## pair of neutral Zr and Sn atoms in vacuum, lowest electronic state found, unrestricted calculation
scalar-relativistic r2SCAN results
⟨S²⟩(R = 1.3 Å): 2.02
⟨S²⟩(R = 1.4 Å): 2.02
⟨S²⟩(R = 1.5 Å): 2.01
⟨S²⟩(R = 1.6 Å): 2.01
⟨S²⟩(R = 1.8 Å): 2.02
⟨S²⟩(R = 2 Å): 2.02

## clean (10-10)-oriented AlN surface, F atom (bonded to Al of the surface) of reacted SiF4 (split into F3Si (on Al and N) and F (on Al)), adsorbate coverage of 1.08 per nm²
r2SCAN+rVV10 results
remark: other products may be lower
distance from adsorbate F to the bonded surface Al atom: 1.70 Å
height above the topmost non-hydrogen atom of the adsorbate-free surface: 1.8 Å

## thermal ALD of CoSi on the Co/Si termination of CoSi(100) with CoCp(CO)2 in the first half-cycle and SiH4 in the second, doses: 10 Pa for 2 s then 100 Pa for 10 s, with 5 s purges
a mean-field microkinetic model on rev-vdW-DF2 (worse than guessing on published processes) results
remark: this model missed its lab check; growth from the precursor alone may be false; the model has no sink for the precursor's carbon, so any that stays limits growth; no growth of CoSi, with solid C favoured; that may be false, as this functional puts deposition too far uphill; not yet steady
net number of Co atoms deposited per unit area per cycle at 300 °C: 0.011 atoms/nm²
net number of Si atoms deposited per unit area per cycle at 300 °C: 0.022 atoms/nm²

## N occupying the oxygen site in a-InGaZnO4, O site with Ga, Zn and In neighbors at 1.89, 1.95 and 2.12 Å in the pristine host, Fermi level at the CBM, relative to ½N2 and ½O2
HISS results
remark: a learned potential made the glass; not checked against measurements, and a related check on crystals missed; a single hole may be bound too weakly; one site in one model
E^f (q = 0): 4.76 eV

## reaction Ru(Me-amd)2(CO)2* → Ru(CH3NC(CH2)NCH3)(Me-amd)(CO)2* + H* on Ru(10-11), Me-amd: N,N'-dimethylacetamidinate
harmonic transition-state theory on rev-vdW-DF2 results
remark: this method missed its lab check on barriers
log₁₀ of the forward rate constant k_f (s⁻¹) at 200 °C: 11.3
log₁₀ of the forward rate constant k_f (s⁻¹) at 300 °C: 11.6
log₁₀ of the forward rate constant k_f (s⁻¹) at 400 °C: 11.9
log10 of the reverse rate constant in s⁻¹ at 300 °C, per site at unit coverages: 6.9
log10 of the reactive uptake coefficient per gas-surface collision at T = 300 °C: 0.0

## α-cristobalite SiO2(101) with 4.9 F per nm², etch step (*O)2SiF2 + CF2(g) → (*O)SiF2-CF2-*O (CF2 inserting into the Si-O back bond; once the site has reacted with 1 HF), 1.63 nm² cell
r2SCAN+rVV10 results
ΔZPE‡ (relative to the adsorbed state): 0.04 eV
zero-point vibrational energy (ZPVE) contribution to the transition state energy relative to isolated reactants: 0.07 eV
ZPE(adsorbed reactant state) − ZPE(separated reactants): 0.03 eV
zero-point energy difference, product minus isolated reactants: 0.11 eV

## hydroxyl-covered monoclinic ZrO2(-111) with a bridging OH density of 4.5 × 10¹⁴ cm⁻², C atom (bonded to H, N and C; one of 2 alike) of intact adsorbed pyridine, adsorbate coverage of 0.75 per nm²
PBEsol ΔSCF on r2SCAN+rVV10 geometries results
remark: its lab check passed, but had no case like this
BE(C 1s) relative to E_vac of the surface prior to adsorption (single-line experimental calibration): 290.71 eV

## Zr (#194), P on Zr's site at the I2 stacking fault on (0001)
DFT (r2SCAN) results
nearest-neighbour distance of P at the site closest to the fault plane: 3.042 Å
nearest-neighbor distance of P far from the fault: 3.064 Å
V_rel (far from the fault): -16.8 Å³

## Co(CH2CHCH2)(CO)3* + H* -> Co(CO)3* + CH3CHCH2* step on the Si-terminated CoSi2(111) slab
harmonic transition-state theory on optB88-vdW//rev-vdW-DF2 results
remark: the same calculation in rev-vdW-DF2 missed its lab check on barriers; the path may rise further; a lower path, on which other bonds change too, may exist; only an estimate, as no saddle converged
log10 of the reverse rate constant in s⁻¹ at 300 °C, per site at unit coverages: -6.3

## hydroxyl-covered monoclinic HfO2(001) with a bridging OH density of 7.6 × 10¹⁴ cm⁻², C atom (in C2H3O2; bonded to 2 O and C) of reacted acetic acid (split into C2H3O2 (on Hf) and H (on O)), adsorbate coverage of 0.95 per nm²
PBEsol ΔSCF on r2SCAN+rVV10 geometries results
remark: not checked against measurements; other products may be lower; less sure, as electrons probably drifted into a level that the hole pulls down
C 1s core-electron binding energy shift (ΔCEBE) relative to C bound to 2 O and C in an isolated AcOH molecule: -1.69 eV

## NH3_ads + Cl_ads → NH2_ads + HCl_ads over MnP-type RhSi(011) with Si termination (cell axes b < a < c)
harmonic transition-state theory on optB88-vdW//rev-vdW-DF2 results
remark: the same calculation in rev-vdW-DF2 missed its lab check on barriers; a lower minimum lies just before the saddle
log10 k_fwd (s⁻¹ per site, unit coverages) at 200 °C: 2.0
log10 k_fwd (s⁻¹ per site, unit coverages) at 300 °C: 4.1
log10 k_fwd (s⁻¹ per site, unit coverages) at 400 °C: 5.6

## interstitial O in amorphous In-Ga-Zn oxide (In:Ga:Zn = 3:1:1), at a site where it rests at charge 0 as a peroxide ion, with O bonded to In at 2.23 Å, In at 2.26 Å, and O bonded to In at 2.08 Å, Ga at 2.14 Å
DFT (r2SCAN) results
remark: a learned potential made the glass; not checked against measurements, and a related check on crystals missed; a single hole may be bound too weakly; one site in one model
E_CBM - E(0/−): -0.23 eV
E_CBM - E(−/2−): 0.38 eV
E(0/−) - E_VBM: 1.53 eV
E(−/2−) - E_VBM: 0.93 eV